We ran DFT (r2SCAN) on Li3Sc2US6 (C2/m) and found that its E_f is -1.91 eV/atom.
We ran DFT (r2SCAN) on RaLa2F8 (C2/m) and found that its E_f is -4.38 eV/atom.
We ran DFT (r2SCAN) on TiWC2 (R-3m) and found that its E_f is -0.50 eV/atom.
When Rb3ZnF6 (I4/m) is calculated with DFT (r2SCAN), the E_f is -2.60 eV/atom.
We ran DFT (r2SCAN) on Sr2CaSn5 (Cmcm) and found that its E_f is -0.60 eV/atom.
When RbKMnCl6 (P312) is calculated with r²SCAN+U+rVV10, the E_f is -1.53 eV/atom.
We ran r²SCAN+rVV10 on Rb4Tl2S5 (P-1) and found that its E_f is -0.97 eV/atom.
We ran DFT (r2SCAN) on Na2BiPuO6 (R3) and found that its E_f is -2.01 eV/atom.